DFT results

CO on Al-terminated RuAl(100) with 5.6 C atoms per nm² preadsorbed (periodic surface cell of 1.07 square nanometres) was studied in optB88-vdW//rev-vdW-DF2 (remark: the same calculation in rev-vdW-DF2 missed its lab check on clean surfaces; the surface itself rearranges), where its chemisorption or physisorption energy (negative if bound) equals -1.08 eV and its adsorption energy relative to that on the clean surface (positive = destabilized) equals -0.21 eV.

Within r2SCAN on r2SCAN+rVV10 geometries, one Ar atom in amorphous HfO2 network (passing through a ring of 5 Hf and 5 O at one periodic cell's bottleneck, centred 1.43 Å from the nearest atom of the undisturbed structure, closest contact 2.46 Å between Ar of the gas and O of the glass) (remark: not checked against measurements; a learned potential made the glass; bonds of the glass change) is found to have a permeation barrier (highest point on the lowest-barrier path through the glass, relative to the free gas) of 5.54 eV and a diffusion barrier (highest point on the lowest-barrier path through the glass, relative to the lowest-energy site) of 4.43 eV.

near-interfacial V_O defect with one Cl atom added, a-SiO2 on a-InGaZnO4 (a-InGaZnO4 side of interface 2, d = 0.7 Å) was studied in r²SCAN (remark: one site in one model; not checked against measurements), where its E_bind of Cl (isolated-atom reference, positive = stable against loss of the atom), same charge +1 with and without the atom equals 4.57 eV.

Within DD-PBE0 on HSE06 geometries, Al on Hf's site in HfZrO4 (Pc) (polar orthorhombic phase, Hf and Zr in alternate (001) planes, charge 0, spin 1/2, about C1 symmetry, nucleus: O with 2 Hf at 2.01 to 2.23 Å and 1 Zr at 2.17 Å, 2.67 Å from the atom with the most spin) (remark: a lower, rearranged state exists) is found to have a ¹⁷O A_iso of -10.7 MHz, a ¹⁷O anisotropic HFCC A_aniso (A∥ = A_iso + 2A_aniso) of -10.4 MHz, a ¹⁷O CQ of 1.72 MHz and an atomic spin population (Voronoi partitioning) of 0.059 electrons.

Within r2SCAN ΔSCF, an O atom (neighbours Ga at 1.90 Å (which has 4 O), Zn at 1.90 Å (4 O), In at 2.10 Å (6 O), In at 2.47 Å (6 O)) in In-Ga-Zn oxide (amorphous, 1:2:1 metal atomic ratio) (quenched structure 3, no defects) (remark: not checked against measurements; a learned potential made the glass) is found to have a XPS chemical shift ΔEb of the O 1s level relative to its mean in the defect-free film of -0.13 eV.

m-HfO2 (P21/c) with Zr on 75% of cation sites, layered dopant ordering in contiguous cation planes normal to the polar-phase c axis (fully relaxed Zr24Hf8O64 supercell) was studied in LDA (remark: not checked against measurements), where its mean optical dielectric constant equals 5.22.

W(CO)6 adsorbate on a clean NiAl(110) substrate (not dissociated, surface concentration 1.08E14 cm-2) was studied in rev-vdW-DF2 (remark: at best metastable, as a reacted form is lower in r2SCAN+rVV10), where its shortest C_ads–Ni_surf bond distance equals 1.84 Å.

Within HISS, a Si dangling bond (backed by two N and one O) near the interface of Si4O5N2 on Si(001) (1.9 Å into the amorphous Si4O5N2 from interface 1, total charge 0, reaction: Si-H + NH3 → Si-NH2 + H2) (remark: one path at one site in one model; a route with other bond changes is lower; an end point may not be fully relaxed; more than one step, with one saddle converged; not checked against measurements) is found to have a reverse barrier of 2.66 eV.

Within RPBE on rescaled r2SCAN geometries, a free-standing 0.66 nm thick (100) film of CoSi (cobalt silicide) (P2_13) (12-atomic-layer slab, both sides Co/Si-terminated and cleaved 0.87 Å above the next Co/Si plane, top side covered by an ordered H overlayer (5.2 atoms nm⁻²), at 300 K, current parallel to the more conductive in-plane <100> axis) (remark: not checked against measurements) is found to have a ballistic electrical conductance per unit transverse length of 3.02 G₀/nm, a ballistic conductance normalised to cross-sectional area of 0.351 ×10¹⁵ S/m², a conductance per unit cross section relative to bulk in the ballistic limit of 4.65, a conductivity ratio σ/σ_bulk assuming equal, constant relaxation times of 4.96 and a majority-spin ballistic conductance fraction G_maj/(G_maj + G_min) of 55 %.

Within PBEsol + Boltzmann transport with a constant relaxation time, BaMg2Ge2 (barium magnesium germanide) (I4/mmm) (crystal structure from r2SCAN) (remark: the same calculation in r2SCAN missed its lab check on Hall coefficients for a constant mean free path; the mean Hall coefficient's sign depends on the scattering that is assumed) is found to have an ordinary Hall effect (OHE) coefficient in a weak a-axis magnetic field at 295 K (negative for electrons) of 1.79 ×10⁻¹⁰ m³/C, a low-field ordinary Hall coefficient RH at 295 K for B ∥ c of 11.7 ×10⁻¹⁰ m³/C and an orientationally averaged weak-field ordinary Hall coefficient at 295 K of 5.11 ×10⁻¹⁰ m³/C.

an Na atom occupying an W site in amorphous W2C (averaged over sites) was studied in PBEsol on r2SCAN geometries (remark: not checked against measurements; a learned potential made the glass; only 2 sites gave a value; sites were chosen for an easy hop of the host's atom), where its energy gained on bringing a W vacancy from far away to a neighbouring site equals -0.10 eV.

One triplet O2 molecule in amorphous HfSiO4 network (static geometry at the minimum-energy site of one simulation cell, centre 3.1 Å from the closest atom of the guest-free glass, closest contact O···Hf = 2.78 Å) was studied in r2SCAN+rVV10 (remark: a learned potential made the glass; bonds of the glass change; the search can miss sites where the gas takes an electron or reacts), where its sum of the net Bader charges of the molecule's atoms equals -0.02 e, its fraction of the gas-phase spin moment remaining localized on the molecule equals 0.99, its guest molecule bond length equals 1.224 Å, its max. atomic displ. (host atoms) equals 0.77 Å and its E_strain (glass) equals 0.05 eV.

Within r²SCAN, the 10 non-hydroxyl O atoms (those within 4 Å of the defect) at interstitial H (charge -1; as a hydroxyl; nearest metals Zn at 2.3 Å, Zn at 2.5 Å, Ga at 2.6 Å, Zn at 2.6 Å and Ga at 2.7 Å) in amorphous InGaZnO4 (remark: not checked against measurements; a learned potential made the glass; metals trap two of the electrons, and in HSE06 such forms are almost never as stable as charge +1; without the cell's charged background, about 0.2 eV higher per unit of positive charge) is found to have a mean O 1s binding energy shift in the initial-state approximation, relative to the same atoms without the defect of -0.17 eV.

BH2Cl on the (0001) surface of cobalt was studied in optB88-vdW//rev-vdW-DF2 (remark: the same calculation in rev-vdW-DF2 missed its lab check on binding energies), where its adsorption Gibbs free energy ΔG_ads(T, p) at T = 200 °C and p = 10 Pa, harmonic approximation equals -0.62 eV, its adsorption Gibbs free energy ΔG_ads(T, p) at T = 300 °C and p = 10 Pa, harmonic approximation equals -0.36 eV and its adsorption Gibbs free energy ΔG_ads(T, p) at T = 400 °C and p = 10 Pa, harmonic approximation equals -0.10 eV.

An inhibitor layer of acetylacetone (enol) (bound by Hacac + OH* → C5H7O2* + H2O) on hydroxylated monoclinic ZrO2(-111), with 4.5 bridging OH per nm² (1.33 nm² cell) was studied in rev-vdW-DF2//r2SCAN+rVV10 (remark: r2SCAN+rVV10 missed its lab check on layers' densities and losses), where its differential adsorption reaction energy per molecule, 0 → 0.8 molecules/nm² (negative = exothermic) equals -0.80 eV, its differential adsorption reaction energy per molecule, 0.8 → 1.5 molecules/nm² (negative = exothermic) equals -0.82 eV, its differential adsorption reaction energy per molecule, 1.5 → 2.3 molecules/nm² (negative = exothermic) equals -0.86 eV, its differential adsorption reaction energy per molecule, 2.3 → 3 molecules/nm² (negative = exothermic) equals -0.26 eV and its differential adsorption reaction energy per molecule, 3 → 3.8 molecules/nm² (negative = exothermic) equals 0.57 eV.

An In atom (neighbours O at 2.07, 2.08, 2.11 and 2.12 Å; nearest metal Zn at 2.91 Å; 4.34 Å from the defect) at an O vacancy holding one H (charge 0; as H on metal; the missing O was bonded to 1 In, 1 Ga and 2 Zn; nearest metals In at 2.0 Å, In at 2.0 Å, Zn at 2.1 Å, Ga at 2.6 Å and Zn at 3.3 Å) in In-Ga-Zn oxide (amorphous, 1:1:2 metal atomic ratio) was studied in LAK on r2SCAN geometries (remark: a learned potential made the glass; it may ionize in a larger cell; this form is never the stable one in HSE06), where its spin-up minus spin-down s-electron count in the atomic PAW sphere equals 0.004 electrons, its p component of the local spin magnetization in the PAW sphere equals 0.000 electrons and its d component of the site-projected spin magnetisation (PAW sphere) equals 0.000 electrons.

H2O adsorbed on a full inhibitor layer of butanethiol (bound by BuSH + OH* → C4H9S* + H2O; 2.7 per nm²) on amorphous TiO2 surface with an OH density of 4.1 nm⁻² (1.46 nm² periodic slab model) was studied in ωB97M-V//r2SCAN+rVV10 (remark: r2SCAN+rVV10 missed its lab check on layers' densities and losses; one patch of a glass that a learned potential made), where its molecular adsorption energy, E(surface + molecule) − E(surface) − E(molecule) equals -0.83 eV.

the Ta(CH3)3Cl2* + AlI3* → Ta(CH3)3Cl* + AlClI3* step on the (110) surface of Al3Ta with Al termination was studied in harmonic transition-state theory on RPBE//rev-vdW-DF2 (remark: a bond is so stretched that an adsorbate may be little more than its pieces; no saddle was found on the path; further bonds break past the saddle), where its log10(k_rev/s⁻¹) at 300 °C, per site at unit coverages equals 9.0.

Within RPBE//rev-vdW-DF2, the dissociation of adsorbed CH3CH(CH2)OH into adsorbed CH3C(CH2)OH and H on Ir(111) (remark: not checked against measurements) is found to have an energy of reaction with all species adsorbed separately of -0.02 eV.

Within r2SCAN+rVV10, an F atom (bonded to Si and Ti of the surface) of reacted WF6 (split into F4W (on Si and Ti), F (on Si and Ti) and F (on Ti)) on pristine C54 TiSi2(001) (adsorption density 0.64 nm⁻²) (remark: the thin slab distorts; the surface is metastable, as it has a lower form; other products may be lower) is found to have a r(F_ads–Si_surf) of 1.72 Å, a r(F_ads–Ti_surf) of 2.20 Å and a vertical distance above the highest heavy atom of the adsorbate-free surface of 1.1 Å.

Within ωB97M-V//ωB97X-D3(BJ), the reactant complex of the gas-phase reaction Ru(C2H5)Cp(CO)2 + SiF(OSiH3)3 → RuCpF(CO)2 + Si(OSiH3)3(CH2CH3) (singlet; second reactant: a molecular model of a fluoride; surface modeled: silica) (remark: not checked against measurements) is found to have a ΔH_298 with respect to the isolated reactants of -24.3 kJ/mol.

Within ωB97M-V//PBE0-D3(BJ), the gas-phase reaction CoCp2 → Co + [CH]1[CH][CH][CH]([CH]2[CH][CH][CH][CH]2)[CH]1 (remark: not checked against measurements; unsure, as CCSD(T) disagrees; a ground state's spin is unsure) is found to have a reaction enthalpy ΔrH at T = 298 K of 382.0 kJ/mol.

H2O* → OH* + H* on EtCp-precovered Ru(0001) (1.9 EtCp/nm²) (periodic surface cell of 1.59 square nanometres) was studied in rev-vdW-DF2 (remark: this method missed its lab check on clean surfaces' barriers), where its barrier height from the adsorbed reactant to the transition state equals 0.59 eV and its reverse activation barrier from the separately adsorbed products equals 1.14 eV.

An O atom (bonded to 3 In; 3.98 Å from the defect) at an O vacancy holding one H (charge -1; as H on metal; the missing O was bonded to 3 In; nearest metals In at 2.1 Å, In at 2.2 Å, In at 2.3 Å, In at 2.6 Å and In at 3.6 Å) in In-Ga-Zn oxide (amorphous, 10:1:1 metal atomic ratio) was studied in r²SCAN (remark: not checked against measurements; a learned potential made the glass; it may ionize in a larger cell; metals trap two of the electrons, and in HSE06 such forms are almost never as stable as charge +1; without the cell's charged background, about 0.2 eV higher per unit of positive charge; with the core hole its sign may differ), where its ΔEB(O 1s, initial state) with respect to the pristine-film O average equals -0.66 eV and its initial-state contribution to the O 1s binding energy shift, referenced to the same atom with no defect present equals -0.65 eV.

Within r2SCAN+rVV10, hexagonal wurtzite Al0.67Sc0.33N with a cation-site Si fraction of 2.08% and an anion-site C fraction of 2.08% (σ = 0, single SQS configuration, Al31Sc16SiCN47) is found to have an effective coordination number of nitrogen of 3.8, an average bond distance of N to its bonded neighbors of 1.941 Å, an effective coordination number of carbon of 3.3 and an average bond distance of C to its bonded neighbors of 1.967 Å.

cyclo[CH2CH2CH2CHCHCH]* on Si-terminated TiSi(210) (b < c < a setting) was studied in rev-vdW-DF2 (remark: this method missed its lab check), where its ΔEf [CH4(g)/H2(g) reference] equals 4.85 eV.

Within LAK on r2SCAN geometries, an O atom (bonded to 1 In and 3 Zn; 2.96 Å from the defect) (the lower in coupling of 2 such) at an O vacancy holding one H (charge +1; as H on metal; the missing O was bonded to 4 Zn; nearest metals Zn at 1.9 Å, Zn at 2.0 Å, Zn at 2.0 Å, Zn at 2.8 Å and Zn at 3.1 Å) in amorphous In-Zn mixed oxide with a molar In-to-Zn ratio of 1:5 (remark: such values missed their lab check; a learned potential made the glass) is found to have a nuclear quadrupole coupling constant C_Q of ¹⁷O of -1.54 MHz.

A free-standing 1.15 nm thick (111) film of Al (Fm-3m) (5-layer slab at 300 K, current in the [10-1] direction) was studied in r²SCAN (remark: not checked against measurements), where its ballistic electrical conductance per unit transverse length equals 20.5 G₀/nm, its ballistic conductance normalised to cross-sectional area equals 1.38 ×10¹⁵ S/m², its conductance per unit cross section relative to bulk in the ballistic limit equals 1.01 and its conductivity ratio σ/σ_bulk assuming equal, constant relaxation times equals 0.844.

Within HISS, a threefold-coordinated Si atom with one dangling bond and three Si neighbours, near the interface between HfSiO4 and Si(001) (0.6 Å into the Si from interface 1, the upper (001) face of Si against HfSiO4, total charge 0, reaction: Si• + H2O → Si-OH + H) (remark: one path at one site in one model; the released atom ends up bonded, not free; an end point may not be fully relaxed; the path dips below its end; the products have a lower arrangement; not checked against measurements) is found to have a final-state energy, EFS, with the bare neutral dangling bond and H2O in the gas phase as the energy zero of 0.21 eV.

Within r²SCAN, an In atom (bonded to 5 O; 2.69 Å from the defect) at interstitial H (charge +1; as a hydroxyl; nearest metals In at 2.6 Å, In at 2.7 Å, In at 2.7 Å, Zn at 2.9 Å and Ga at 3.0 Å) in In-Ga-Zn oxide (amorphous, 3:1:2 metal atomic ratio) (remark: not checked against measurements; a learned potential made the glass; the structure isn't a minimum in HSE06; without the cell's charged background, about 0.2 eV higher per unit of positive charge; with the core hole its sign may differ) is found to have a ΔEB(In 1s, initial state) with respect to the pristine-film In average of 0.03 eV and an initial-state contribution to the In 1s binding energy shift, referenced to the same atom with no defect present of -0.12 eV.

gaseous ReO3I was studied in PBE0-D3(BJ), where its distance from the central Re to the ligand O atom equals 1.687 Å, its distance from the central Re to the ligand I atom equals 2.575 Å, its intrinsic atomic orbital charge on the central Re equals 1.84 e and its QTAIM charge on the central Re equals 2.60 e.

Within binary-encounter-Bethe (BEB) theory on Hartree-Fock orbitals with an ωB97M-V threshold, gaseous HMe-amd (name: N,N'-dimethylacetamidine) (remark: not checked against measurements) is found to have a total ionisation cross section σ_ion for 10 eV electrons of 0.310 Å², a total ionisation cross section σ_ion for 12 eV electrons of 0.810 Å², a total ionisation cross section σ_ion for 15 eV electrons of 1.82 Å², a total ionisation cross section σ_ion for 20 eV electrons of 4.70 Å², a total ionisation cross section σ_ion for 30 eV electrons of 9.34 Å² and a total ionisation cross section σ_ion for 50 eV electrons of 13.5 Å².